DFT results

Compound & Space group & Case & Theory & Remark & Result \\
\hline
N on O's site in amorphous In-Ga-Zn oxide (In:Ga:Zn = 1:2:1) & - & charge +1, as N bonded to an O, with O bonded to In at 2.17 Å, and N bonded to Ga at 1.89 Å, Ga at 1.96 Å, Ga at 1.98 Å & DFT-r2SCAN & a learned potential made the glass & d_O-N 1.493 Å; maximum harmonic wavenumber ν̃_max of the defect atoms, host held fixed 838 cm^-1; q$_{Bader}$ of that O -0.82 e; q$_{Bader}$ of that N -0.97 e \\
atomic O adsorbed on bare zinc-blende ZnS(110) & - & coverage 0.82 per nm² & RPBE-D3//r²SCAN+rVV10 & the same calculation in r2SCAN+rVV10 missed its lab check; a bond of the surface opens & adsorption energy (negative if bound) -2.93 eV; binding energy relative to ½ O$_2$ (negative = more stable than ½ O$_2$) -0.03 eV \\
short-circuited TiN(111)/Hf$_{0.5}$Zr$_{0.5}$O$_2$(001)/TiN(111) capacitor with a polar Pca2_1 film and Ti-terminated electrodes & - & 8 cation planes thick, ordered alloy, rock-salt TiN strained to fit the film, abrupt single-domain model, polarization counted from cubic fluorite, with 1 O removed for each outermost cation at its top interface, polarized away from the top interface & LDA on r²SCAN+rVV10 geometries & not checked against measurements; the film became distorted at an interface; the reference film became distorted at an interface & shift in the top-electrode electron injection barrier, referenced to the stoichiometric interface 0.18 eV \\
the gas-phase protolysis Ga(CH3)3 + HCOOH → Ga(HCOO)(CH3)2 + CH4 & - & - & r²SCAN-D4//ωB97X-D3(BJ) & the same calculation in ωB97M-V missed its lab check on activation energies & activation enthalpy at 298 K relative to the separated reactants on the singlet surface -49.0 kJ mol⁻¹ \\
methylated amorphous SiO2 (a model of SiOCH), with 2.8 Si-CH3 and 1.4 OH per nm², carrying the product of O-H* + Ru(PhEt)(Et-chd) → O-Ru(PhEt)(Et-chd·H)* & - & reaction Ru(PhEt)(Et-chd·H)* + H2 → RuH(PhEt)(Et-chd·H)* + H* (with that H on an atom that held the fragment), 10 Pa gas pressure, 1.45 nm² cell & transition-state theory on HSE06-D3(BJ)//r²SCAN+rVV10 & not checked against measurements; a lower path may exist; one patch of a glass that a learned potential made; the slab may have a lower form & log10 k$_{fwd}$ (k$_{fwd}$ in s⁻¹, adsorbed reactant) at 250 °C -1.5 \\
gas-phase ion-pair dissociation e⁻ + TaO$_2$Br → TaOBr⁺ + O⁻ + e⁻ & - & - & CCSD(T)//ωB97X-D3(BJ) & not checked against measurements & thermodynamic energy threshold E$_{thr}$ at 0 K 13.43 eV \\
gas-phase reaction CrO2Cl2 + NH3 → CrO2Cl(NH2) + HCl & - & - & CCSD(T)//PBE0-D3(BJ) & not checked against measurements; the program warned about an electronic state & enthalpy change of the reaction at 298 K 14.1 kJ mol⁻¹ \\
MnP-type NiSi(010) with a flat, clean surface & - & primitive surface cell & DFT-r2SCAN & - & top interlayer relaxation Δd$_{12}$ (negative = contraction) -6.0 % \\
tetragonal Ir$_2$BaP$_2$ & I4/mmm & crystal structure from r2SCAN & r²SCAN + SOC & - & ballistic conductance per unit area across the (001) plane 0.433 ×10¹⁵ S/m²; ballistic conductance per unit area across the (100) plane 0.489 ×10¹⁵ S/m²; ballistic conductance per unit area across the (110) plane 0.483 ×10¹⁵ S/m²; ballistic conductance per unit area across the (101) plane 0.489 ×10¹⁵ S/m²; ballistic conductance per unit area across the (111) plane 0.486 ×10¹⁵ S/m² \\
Mn at the Cu Σ3 (112)[1$\bar{1}$0] symmetric tilt GB (fcc) & - & ground-state solute position, one solute per 0.63 nm² of boundary & DFT-r2SCAN & - & d$_{min}$(Mn-Cu) at the Mn solute 2.54 Å; q$_{Bader}$ of the Mn solute 0.73 e; local magnetic moment of the Mn solute from Hirshfeld analysis 3.97 μ_B; Voronoi volume of the Mn solute 12.5 Å^3 \\
rhombohedral Mo$_6$LiS$_8$ & R$\bar{3}$ & crystal structure from r2SCAN & r²SCAN + SOC + Boltzmann transport with a constant mean free path & the same calculation in r2SCAN missed its lab check & apparent carrier conc. n$_{Hall}$ at 295 K (from magnitude of avg. R$_H$) 9.54 ×10²² cm⁻³; carrier Hall mobility normalised to a mean free path of 1 nm at 295 K 0.186 cm² V⁻¹ s⁻¹ \\
a-Ga$_2$O$_3$ & - & Ga atom (bonded to 4 O at 1.83 to 1.89 Å), quenched structure 4, no defects & LAK on r²SCAN geometries & such values missed their lab check; a learned potential made the glass; the sign means little, as η is near 1 & ⁷¹Ga quadrupolar coupling constant C_Q 10.5 MHz \\
tetragonal rutile SnO$_2$ & - & point defect $\mathrm{Mg_{Sn}}$, energetically preferred configuration in each charge state & HSEsol & the supercell may bias an open shell's anisotropy; not checked against measurements & lowest principal value of the defect elastic dipole, q = -1, Fermi energy at the valence-band maximum (expansion positive) -0.2 eV; elastic dipole P$_{mid}$ (intermediate eigenvalue, positive for outward expansion of the crystal), charge -1, E$_F$ = VBM 0.9 eV; largest principal value of the elastic dipole tensor in charge state -1 with the Fermi level at the VBM (positive for lattice expansion) 4.7 eV \\
hydroxyl-terminated α-Al$_2$O$_3$(0001) (15.3 μ-OH/nm²) & - & band of the O-H stretch of weakly hydrogen-bonded OH bonded to two Al (the higher in wavenumber of 2 such; 2 modes per cell) at the reacting site after the step O-H* + MoOCl4 → O-MoOCl3* + HCl, cell area 1.4 nm² & DFT-PBEsol & the product may have lower forms & mean bond length ⟨r⟩ of the stretching bonds 0.980 Å \\
(2×2)-O/Ru(0001) (0.25 ML, hcp hollow) & - & C atom (in C3H9Si; bonded to 3 H and Si; one of 3 alike) of reacted SiHMe3 (split into C3H9Si (on O) and H (on Ru)), 0.99 nm⁻² coverage & PBEsol ΔSCF on r²SCAN+rVV10 geometries & not checked against measurements; other products may be lower; the hole is probably overscreened in this small cell & core-level C 1s binding-energy shift (relative to C bonded to 3 H and Si in gaseous SiHMe3, after adding the adsorbate-free surface's work function) -0.58 eV \\
gaseous SbH2(NH2)⁺ & - & doublet, cation of: amidodihydridoantimony & ωB97X-D3(BJ) & - & Hirshfeld charge on Sb 0.72 e; Hirshfeld charge q per single-atom H ligand on the central Sb 0.05 e; total Hirshfeld charge of the coordinated NH2 group 0.19 e; Hirshfeld spin density on Sb 0.47; Hirshfeld spin population per terminal H on the central Sb 0.07; Hirshfeld-integrated spin density on the amide (NH2) ligand 0.38 \\
an isolated pair of neutral Na and Sc atoms & - & lowest electronic state found, relative to the separate atoms & scalar-relativistic LDA & not checked against measurements & interaction energy ΔE$_{int}$ at 0.9 Å 83.83 eV; interaction energy ΔE$_{int}$ at 1 Å 57.79 eV; interaction energy ΔE$_{int}$ at 1.1 Å 39.27 eV; interaction energy ΔE$_{int}$ at 1.2 Å 26.46 eV; interaction energy ΔE$_{int}$ at 1.3 Å 17.92 eV; interaction energy ΔE$_{int}$ at 1.4 Å 12.02 eV \\
Si(100)-p(2×2) (clean, buckled dimers) & - & C atom (in C2H6B; bonded to 3 H and B; one of 2 alike) of reacted BMe3 (split into C2H6B (on Si) and CH3 (on Si)), 0.85 nm⁻² coverage & r²SCAN ΔSCF on r²SCAN+rVV10 geometries & not checked against measurements; other products may be lower & core-level C 1s binding-energy shift (relative to C bonded to 3 H and B in gaseous BMe3) -0.65 eV; initial-state part of the C 1s shift (relative to C bonded to 3 H and B in gaseous BMe3) 1.10 eV; final-state (screening) part of the C 1s shift (relative to C bonded to 3 H and B in gaseous BMe3) -1.75 eV \\
amorphous TiO$_2$ with 4.1 OH/nm² & - & H2O adsorbed on a full inhibitor layer of (dimethylamino)trimethylsilane (bound by SiMe3(NMe2) + H* → SiC3H9* + C2H7N; 3.4 per nm²), 1.46 nm² supercell & r²SCAN+rVV10 & one patch of a glass that a learned potential made & change in the cell's dipole moment on adsorption (positive if its positive end points outward) -0.09 e Å; ZPE correction to the adsorption energy 0.08 eV; entropy of adsorption in the harmonic approximation at 250 °C and 1 bar -126 J/(mol K) \\
Si-doped polar orthorhombic HfO$_2$ (Pca2₁) with Si on 6.25% of cation sites & - & (001) film, -1% biaxial strain, Hf$_{30}$Si$_2$O$_{64}$ SQS cell, homogeneous polarization switching via the tetragonal phase & r²SCAN+rVV10 & the tetragonal structure is distorted & V/N$_{cation}$ at the transition state 32.58 Å^3; computed E$_g$ (at the transition state) 4.90 eV \\
monoclinic HfO2 & P21/c & interstitial Au, charge +2, spin 1/2, about Ci symmetry, nucleus: Hf with 7 O at 2.02 to 2.32 Å, 3.32 Å from the atom with the most spin, mean of 2 alike & DFT-HSE06 & this charge is never the stable one & N↑ − N↓ in the atom's Voronoi cell 0.000 electrons \\
low-density amorphous InGaZnO$_4$ (4.75 g/cm³) & - & In atom (bonded to 5 O; to 6 O without the defect; 3.07 Å from the defect) at an O vacancy (charge 0; the missing O was bonded to 2 In and 1 Ga; nearest metals In at 1.5 Å, Ga at 1.9 Å, Zn at 3.0 Å, In at 3.1 Å and Ga at 3.4 Å) & DFT-r2SCAN & such values missed their lab check, which had only other elements; a learned potential made the glass; includes a lasting rearrangement of the glass & C_Q (e²qQ/h) of ¹¹⁵In 254 MHz; asymmetry parameter of the nuclear quadrupole interaction 0.23 \\
PSG with a 1:8 P:Si atomic ratio (modeled as Si$_{32}$P$_4$O$_{74}$) & - & one CH4 molecule, single-cell bottleneck in a ring containing 9 silicon, 1 phosphorus and 10 oxygen atoms, center-to-nearest-atom distance 2.23 Å in the pristine glass, closest approach 2.01 Å between H and O & PBE0-D3(BJ) on r²SCAN+rVV10 geometries & not checked against measurements; the glass is a bond-switching model & E$_a$ for permeation (highest transition state on the easiest route through the glass vs. the free gas) 1.17 eV; activation energy for diffusion, from the most stable site to the top of the easiest path through the glass 1.27 eV \\
pristine tungsten (110) substrate & - & surface W atom (bonded to 10 W, and to O of the adsorbate; 0.3 Å above the adsorbate-free surface's top heavy atom) beside reacted Si(OEt)4 (split into C6H15O3Si (on W) and C2H5O (on W)), 0.88 nm⁻² coverage & r²SCAN on r²SCAN+rVV10 geometries & other products may be lower & Bader charge on W in the ground state 0.55 e; Bader charge of W with the core hole (hole charge included) 0.00 e \\
C in place of one Si atom in the top plane of the Ru/Si-terminated CsCl-type RuSi(110) surface & - & C shifts off the site during geometry optimization & r²SCAN+rVV10 on rescaled rev-vdW-DF2 geometries & the same calculation in rev-vdW-DF2 missed its lab check on pure metals & C-on-Si formation energy E$_{form}$ (chemical potentials: gas-phase CH$_4$ − 2 H$_2$ for C, elemental solid for Si) 4.48 eV; impurity segregation energy, E(this site) − E(same site type 4.2 Å deep) 0.13 eV \\
2L α-In$_2$Se$_3$ (tetrahedral sides inward, AcBbA/BcCaB → AcBbA/CaAbC sliding) & - & 1 GPa out-of-plane compression, bottom-to-top site notation, anions capitalized & DFT (LDA) & the same calculation in r2SCAN+rVV10 missed its lab check; a layer's own planes slip at some shifts, so it may keep its form only by symmetry & domain wall width w$_{shear}$ (FK model) 2.62 nm \\
w-GaN:Lu with Lu at 16.7% of cation sites & - & (0001) film, equibiaxial strain 0%, one SQS realization (Ga$_{40}$Lu$_8$N$_{48}$), single polarization domain & DFT-PBEsol & not checked against measurements & e33 1.21 C/m²; e31 -0.50 C/m²; e15 -0.29 C/m²; effective thin-film piezoelectric coefficient e$_{31}$,f -0.97 C/m² \\
5-layer stack of WSe2 in AbA CaC BcB CbC BcB stacking & - & bottom-up stacking notation, uppercase anions & rev-vdW-DF2 & not checked against measurements & in-plane lattice constant held at the single-layer value 3.299 Å; per-interface interlayer cohesive energy 22.79 meV/Å^2; potential step (top vacuum minus bottom vacuum) 106.5 mV; perpendicular 2D polarization P$_⊥$ (positive from bottom to top) 0.943 pC/m \\
w-AlN & - & $\mathrm{Va_{N}}$-$\mathrm{H_{i}}$ associate, charge +1, spin 1/2, about C1 symmetry, nucleus: H with 2 Al at 1.76 to 1.79 Å, part of the defect, 2.47 Å from the atom with the most spin & r²SCAN on HSE06 geometries & this charge is never the stable one & A$_{iso}$(¹H) 147 MHz; axial component b of the ¹H hyperfine tensor (with A∥ = a + 2b) 9.35 MHz; N↑ − N↓ in the atom's Voronoi cell 0.194 electrons \\
dissociation of adsorbed SiClI$_2$ into SiI$_2$* and Cl* on Si-terminated t-MoSi$_2$(112) (tetragonal) & - & - & r²SCAN+rVV10//rev-vdW-DF2 & the same calculation in rev-vdW-DF2 missed its lab check; the saddle is mainly another motion than the bond's breaking & reaction barrier measured from the adsorbed reactant 0.23 eV \\
IrO(Me-amd)* decomposition to IrO* and Me-amd* on Ir(111) & - & Me-amd: N,N'-dimethylacetamidinate & rev-vdW-DF2 & - & r(Ir···N) of the scissile bond in the transition structure 2.28 Å; absolute value of the transition-state imaginary frequency, frozen slab 122 cm^-1; net adsorbate charge at the transition state from Bader analysis -0.12 e; zero-point energy correction to the forward activation energy -0.02 eV \\
cubic Pb$_3$Ca & Pm$\bar{3}$m & - & RPBE + Boltzmann transport with electron-phonon scattering & the same calculation in r2SCAN missed its lab check; the lattice has imaginary phonons at 295 K in one or more functionals; may not be converged; the phonons aren't converged & electron-phonon resistivity ρ$_e$-ph at T = 295 K 29.3 μΩ·cm; carrier mean free path of the electrons at 295 K, as the ρλ product over the electron-phonon resistivity 7.28 nm \\